DFT results

We ran transition-state theory on HSE06-D3(BJ)//r²SCAN+rVV10 on the reaction [C4H12NSi]* + Mo(cht)(CO)3 → [C4H12NSi]Mo(cht)(CO)2* + CO (Mo(cht)(CO)3 = tricarbonyl(cycloheptatriene)molybdenum) at a full inhibitor layer of bis(dimethylamino)dimethylsilane (bound by SiMe2(NMe2)2 + H* → SiC4H12N* + C2H7N; 1.8 per nm²) on amorphous Al2O3 with 7.2 OH per nm² (1.11 nm² cell, gas at 10 Pa) (remark: not checked against measurements; a spectator ligand has slipped on or left its metal; an unconfirmed saddle; one patch of a glass that a learned potential made; the slab has a lower form; with estimated vibrations) and found that its Arrhenius activation energy of the reaction from the adsorbed state at 250 °C is 1.80 eV, its log10 of the rate constant from the adsorbed state in s⁻¹ at 250 °C is -5.5, its log10 kr (reverse reaction, kr in s⁻¹) at 250 °C is 9.8 and its log10 of the reaction probability per surface collision at 250 °C is -17.7.
We ran r²SCAN+rVV10 on MeCHO adsorbed on α-cristobalite SiO2(101) with 4.9 single silanols per nm² (coverage 0.61 per nm², intact) (remark: this method missed its lab check; at best metastable, as a reacted form is lower in r2SCAN+rVV10) and found that its adsorption energy E_ads (negative = exothermic) is -0.74 eV.
We ran r²SCAN ΔSCF on r²SCAN+rVV10 geometries on a surface Ru atom (bonded to O and 9 Ru, and to Cl of the adsorbate; 1.1 Å below the adsorbate-free surface's top heavy atom; one of 2 alike) beside the adsorbed product of the step HfCl4 → HfCl3* + Cl* on O(2×2)/Ru(0001) surface with hcp-site O at 1/4 ML coverage (coverage 0.99 per nm²) (remark: its lab check passed, but had no case like this; the product may have lower forms) and found that its ruthenium 3d5/2 electron binding energy below the Fermi level after calibration against a single experimental peak is 280.10 eV, its ruthenium 3d5/2 core-electron binding energy shift (ΔCEBE) from the same level in the substrate is 0.10 eV, its initial-state component of the Ru 3d5/2 binding energy shift with respect to the substrate line is 0.18 eV and its final-state component of the Ru 3d5/2 CLS (referenced to the substrate line) is -0.08 eV.
We ran RPBE//rev-vdW-DF2 on CH₂CH₂OH* → CH₂CHOH* + H* on Pt(111) (remark: not checked against measurements) and found that its ΔE_rxn (species adsorbed separately) is -0.28 eV.
We ran LDA on the AbA CaC AcA CbC BcB polytype of 5-layer MoS₂ (sites lettered from the bottom, anions in capitals) (remark: not checked against measurements) and found that its lattice constant set equal to that of the freestanding monolayer is 3.120 Å, its electrostatic potential difference (vacuum above minus vacuum below) is 0.6 mV and its out-of-plane polarization P_2D (positive upward) is 0.005 pC/m.
We ran HSE06 on an N dangling bond (backed by two Si) with added H near the interface of nitrided SiO2 on Si(001) (2.0 Å into the amorphous SiO2 from interface 2) (remark: one site in one model; shallow levels aren't counted; a lower structure may be missing) and found that its q for all EF within the Si band gap is 0.00 e.
When Ni on B's site in zinc-blende BP (F-43m) (with the pure elements as reservoirs) is calculated with r²SCAN with HSE06 band edges (remark: not checked against measurements), the defect formation energy E^f for a mid-gap Fermi level is 2.72 eV and the stable charge state q at midgap EF is 0.00 e.
When chromium-doped Hf₀.₅Zr₀.₅O₂ in the polar Pca2_1 phase, Cr on 6.25% of cation sites with compensating V_O on 1.56% of O sites (stress-free, one quasi-random Hf15Zr15Cr2O63 cell) is calculated with LDA (remark: not checked against measurements), the K_VRH is 221 GPa and the arithmetic mean of the Voigt and Reuss shear moduli is 105 GPa.
When Y3NiAl3Ge2 (P-62m) (r2SCAN structure) is calculated with HSE06 + Boltzmann transport with a constant mean free path (remark: the same calculation in r2SCAN missed its lab check; a component's sign depends on the scattering that is assumed), the weak-field ordinary Hall coefficient at 295 K with the magnetic field along the a axis is -0.166 ×10⁻¹⁰ m³/C, the ordinary part of the weak-field Hall coefficient at 295 K for H//c (RH < 0 if electron-like) is -0.667 ×10⁻¹⁰ m³/C and the directionally averaged low-field Hall coefficient R0 at T = 295 K is -0.333 ×10⁻¹⁰ m³/C.
We ran HSE06 (relaxed in HSE06) on interstitial O in amorphous In-Ga oxide (In:Ga = 1:2) (at a site where it rests at charge 0 as a peroxide ion, with O bonded to Ga at 1.83 Å, In at 2.26 Å, and O bonded to In at 2.14 Å, In at 2.45 Å) (remark: a learned potential made the glass; not checked against measurements, and a related check on crystals missed; one site in one model; includes a lasting rearrangement of the glass) and found that its charge-state transition level (0/−1) under the CBM is 0.89 eV, its charge-state transition level (−1/−2) under the CBM is 1.52 eV, its charge-state transition level (0/−2) referenced to the VBM is 1.64 eV, its charge-state transition level (0/−1) referenced to the VBM is 1.95 eV and its charge-state transition level (−1/−2) referenced to the VBM is 1.33 eV.
When an ordered monolayer of the thiol C4H10S (R-SH → RS* + H*, R = butyl, H* on a surface anion) on bare rutile SnO2(110) (4.66 molecules per nm², 2 per cell) is calculated with rev-vdW-DF2 (remark: this kind of calculation missed its lab check; sensitive to the slab's thickness; the slab's gap closes, so charge may pass between its sides), the monolayer thickness (top atom of the uncoated surface to top atom of the molecules, excluding H) is 5.8 Å.
We ran B3LYP-D4/C-PCM on the first intermediate in the aqueous cleavage of the Si-N bond of Si(CH2SiH3)(OH)2-NHSiH3 (a cluster model of SiCN) by water (helped by H3PO4) (3 further explicit waters, etchant at 1 mol/L, associative path; at this point: adduct) and found that its r(Si–N_leaving) is 2.030 Å.